Calculated properties

amorphous InGaZnO4 with a low mass density of 5.53 g cm⁻³, In atom (bonded to 4 O; to 5 O without the defect; 3.48 Å from the defect) at interstitial H (charge +1; as a hydroxyl; nearest metals Zn at 2.6 Å, In at 2.7 Å, In at 2.8 Å, Ga at 3.2 Å and Ga at 3.2 Å)
functional: LAK on r²SCAN geometries
remark: such values missed their lab check, which had only other elements; a learned potential made the glass; includes a lasting rearrangement of the glass
quadrupole coupling C_Q of ¹¹⁵In: -273 MHz